Simulation summary

1. Si(111), with one H on each top Si atom, etch step (*Si)3Si(NH2) + HF(g) → (*Si)2SiF(NH2) + *SiH (HF breaking the Si-Si back bond), 1.15 nm² cell: transition-state theory on rev-vdW-DF2//r2SCAN+rVV10 (remark: r2SCAN+rVV10 missed its lab check on barriers) log10 of the reaction rate per free site in s⁻¹ from the gas phase at 1 Torr and 25 °C -19.5, log10 of the reaction rate per free site in s⁻¹ from the gas phase at 1 Torr and 250 °C -10.1, log10 of the reaction rate per free site in s⁻¹ from the gas phase at 1 Torr and 600 °C -5.0, log10 of the forward rate constant (s⁻¹) at 25 °C, starting from the adsorbed reactant -17.5, log10 of the forward rate constant (s⁻¹) at 250 °C, starting from the adsorbed reactant -4.8, log10 of the forward rate constant (s⁻¹) at 600 °C, starting from the adsorbed reactant 2.1
2. α-cristobalite SiO<sub>2</sub>(101) with 4.9 ≡Si-OH per nm² (one OH per surface Si bearing it), etch step (*O)SiF3 + H2O(g) → *OH + SiF3(OH)(g) (H2O breaking the last Si-O back bond; once the site has reacted with 2 HF), in-plane supercell area: 1.63 nm2: transition-state theory on HSE06-D3(BJ)//r2SCAN+rVV10 (remark: r2SCAN+rVV10 missed its lab check on barriers) log10 of the reaction rate per free site (s⁻¹) from the gas at 1 Torr and 25 °C -10.4, log10 of the reaction rate per free site (s⁻¹) from the gas at 1 Torr and 250 °C -5.2, log10 of the reaction rate per free site (s⁻¹) from the gas at 1 Torr and 600 °C -2.4, base-10 logarithm of the forward rate constant in s⁻¹ at 25 °C, with the adsorbed state as the initial state -8.5, base-10 logarithm of the forward rate constant in s⁻¹ at 250 °C, with the adsorbed state as the initial state 0.5, base-10 logarithm of the forward rate constant in s⁻¹ at 600 °C, with the adsorbed state as the initial state 5.3
3. hydrogen-passivated Si<sub>0.5</sub>Ge<sub>0.5</sub>(100)-2×1 surface with a single H bonded to every dimer atom, etch step (*Ge)(*Si)Si(OH)2 + H2O(g) → (*Ge)Si(OH)3 + *SiH (H2O breaking the Si-Si back bond; once the site has reacted with 1 H2O), at the Si that starts bonded to O at 1.64, O at 1.65, Si at 2.36 and Ge at 2.41 Å, whose 2.36 Å bond breaks, 1.22 nm² cell: transition-state theory on RPBE//r2SCAN+rVV10 (remark: r2SCAN+rVV10 missed its lab check on barriers; one random arrangement of the alloy) log10 of the reaction rate per free site in s⁻¹ from the gas phase at 1 Torr and 25 °C -20.4, log10 of the reaction rate per free site in s⁻¹ from the gas phase at 1 Torr and 250 °C -10.9, log10 of the reaction rate per free site in s⁻¹ from the gas phase at 1 Torr and 600 °C -5.8, log10 of the forward rate constant (s⁻¹) at 25 °C, starting from the adsorbed reactant -12.4